{"compound": "indium gallium selenide InGaSe2", "system": "two-dimensional structure", "method": "HSE06@PBE", "remark": "doubtful", "E_vac − E_CBM [eV]": 3.82}
{"compound": "(10-11)-oriented lonsdaleite elemental silicon surface", "system": "10.3 Å slab, dangling bonds saturated with H", "method": "HSE06@PBE", "E_vac − E_CBM [eV]": 3.46}
{"compound": "(10-10)-oriented wurtzite gallium(III) arsenide surface", "space_group": "P6_3mc", "system": "6.9 Å slab", "method": "rSCAN", "E_vac − E_CBM [eV]": 3.89, "lab value": "GaAs (F-43m): electron affinity 4.07 eV (300 K)"}
{"compound": "(11-20)-oriented rhombohedral CdIn4As4S surface", "space_group": "R3m", "system": "6.5 Å slab", "method": "GGA-PBE", "E_vac − E_CBM [eV]": 4.28}
{"compound": "GeSi3", "space_group": "P21/m", "system": "(010) surface, 3.9 Å film, hydrogen-capped", "method": "GGA-PBE", "E_vac − E_CBM [eV]": 2.75}
{"compound": "(11-20)-oriented rhombohedral Al2PAs surface", "space_group": "R3m", "system": "5.9 Å slab", "method": "DFT-LDA", "E_vac − E_CBM [eV]": 5.35}
{"compound": "monoclinic In6Te3Se2S", "space_group": "Cm", "system": "two-dimensional structure, 2 monolayers", "method": "r²SCAN", "remark": "doubtful", "E_vac − E_CBM [eV]": 4.13}
{"compound": "(100)-oriented ferroelectric orthorhombic zirconium oxide surface", "system": "5.3 Å slab", "method": "HSE", "remark": "doubtful: the cells may differ in a second way, such as a distortion that only some of them made, so their differences needn't come from the stated change", "E_vac − E_CBM [eV]": 3.08, "lab value": "ZrO2 (phase not stated): electron affinity 2.5 eV"}
{"compound": "monoclinic zirconium tin sulfide ZrSn3S8", "space_group": "P2/m", "system": "two-dimensional structure, 1-layer-thick film", "method": "DFT-LDA", "E_vac − E_CBM [eV]": 6.16}
{"compound": "(100)-oriented monoclinic Ag2AlGaAs2I2 surface", "space_group": "C2", "system": "12.3 Å slab", "method": "r²SCAN", "E_vac − E_CBM [eV]": 4.03}
{"compound": "GaS", "system": "sheet, under +1.2% of biaxial strain in its plane", "method": "TPSS", "E_vac − E_CBM [eV]": 4.04}
{"compound": "(11-20)-oriented trigonal Al2AsSb surface", "space_group": "P3m1", "system": "4.2 Å slab", "method": "PBE0@PBE", "E_vac − E_CBM [eV]": 3.18}
{"compound": "tetragonal SrHfO3", "space_group": "I4/mcm", "system": "(100) surface, 8.6 Å film", "method": "GGA-PBEsol", "E_vac − E_CBM [eV]": 2.33}
{"compound": "(010)-oriented orthorhombic tin silicide SnSi2 surface", "space_group": "Imm2", "system": "12.3 Å slab, dangling bonds saturated with H", "method": "GGA-PBEsol", "E_vac − E_CBM [eV]": 3.91}
{"compound": "greenockite (cadmium(II) sulfide)", "system": "(11-20) surface, 6.3 Å slab", "method": "GGA-PBE", "E_vac − E_CBM [eV]": 4.10, "lab value": "CdS (P63mc): electron affinity 4.5 eV (approximate value)"}
{"compound": "GeBiSbTe4", "space_group": "R3m", "system": "sheet, 2 layers", "method": "r2SCAN+rVV10", "remark": "doubtful", "E_vac − E_CBM [eV]": 5.25}
{"compound": "Hg2MgSeTe2", "space_group": "I-4m2", "system": "(100) surface, 9.2 Å film", "method": "GGA-PBE", "E_vac − E_CBM [eV]": 4.42}
{"compound": "orthorhombic K2S3 (dipotassium trisulfide)", "space_group": "Cmc2_1", "system": "(100) surface, 7.1 Å slab", "method": "PBE0@PBE", "E_vac − E_CBM [eV]": 2.21}
{"compound": "rhombohedral MgSbSe3", "space_group": "R-3", "system": "two-dimensional structure, 2 monolayers", "method": "HSE", "E_vac − E_CBM [eV]": 4.73}
{"compound": "SnGe3I8", "space_group": "R-3m", "system": "sheet, 3 layers", "method": "PBE0@PBE", "E_vac − E_CBM [eV]": 3.28}
{"compound": "Al2O3 (aluminium oxide)", "system": "film, in (100) orientation,, approximately 12 Å thick, with Ga on the outermost Al sites", "method": "HSE06@PBE", "E_vac − E_CBM [eV]": 2.97}
{"compound": "orthorhombic CsI3 (caesium triiodide)", "space_group": "Pnma", "system": "(001) surface, 15.7 Å slab", "method": "r²SCAN", "E_vac − E_CBM [eV]": 4.04}
{"compound": "(0001)-oriented hexagonal SiGe surface", "space_group": "P-6m2", "system": "19.4 Å slab, dangling bonds saturated with H", "method": "SCAN", "E_vac − E_CBM [eV]": 3.72}
{"compound": "trigonal ScAgP2S6", "space_group": "P-31c", "system": "two-dimensional structure, 2 monolayers", "method": "r²SCAN", "E_vac − E_CBM [eV]": 4.13}
{"compound": "Sb4SeS5", "system": "two-dimensional structure", "method": "GGA-PBE", "E_vac − E_CBM [eV]": 5.21}
{"compound": "InSb", "system": "(110) film, about 9 Å thick", "method": "GGA-PBEsol", "E_vac − E_CBM [eV]": 3.93}
{"compound": "hexagonal NaBaBi intermetallic", "space_group": "P-62m", "system": "(10-10) surface, 7.4 Å slab", "method": "HSE06@PBE", "E_vac − E_CBM [eV]": 2.42}
{"compound": "orthorhombic BN (boron nitride)", "space_group": "Fmm2", "system": "two-dimensional structure, 5 monolayers", "method": "DFT-LDA", "E_vac − E_CBM [eV]": 2.01, "lab value": "BN (cubic, F-43m): electron affinity -0.3 eV"}
{"compound": "HfSnO4", "space_group": "P21/m", "system": "(010) surface, 5.2 Å film", "method": "GGA-PBEsol", "E_vac − E_CBM [eV]": 4.20}
{"compound": "monoclinic BiSb3SeTe5", "space_group": "Cm", "system": "two-dimensional structure, 2 monolayers", "method": "PBE+D3", "E_vac − E_CBM [eV]": 4.40}
{"compound": "monoclinic ZrTiO4 (zirconium titanate)", "space_group": "P2/c", "system": "(001) surface, 10.2 Å slab", "method": "GGA-PBE", "E_vac − E_CBM [eV]": 3.86}
{"compound": "(11-20)-oriented rhombohedral AlBAs2 surface", "space_group": "R3m", "system": "12.8 Å slab", "method": "DFT-LDA", "E_vac − E_CBM [eV]": 4.79}